- Ir2TiAl in P4/mmm: r²SCAN formation energy per atom -1.0 eV per atom